Simulation summary

## clean RuAl(110), surface Ru atom (bonded to 6 Al and 4 Ru, and to Cl of the adsorbate; 0.1 Å above the adsorbate-free surface's top heavy atom; one of 2 alike) beside reacted BCl3 (split into BCl2 (on Ru) and Cl (on Al and Ru)), adsorbed at a surface density of 1.00 × 10¹⁴ per cm²
r2SCAN ΔSCF on r2SCAN+rVV10 geometries results
remark: its lab check passed, but had no case like this; other products may be lower
Ru 3d5/2 CLS relative to the substrate component: -0.01 eV
Ru 3d5/2 CLS in the initial-state approximation, relative to the substrate peak: 0.14 eV
final-state component of the Ru 3d5/2 CLS (referenced to the substrate line): -0.15 eV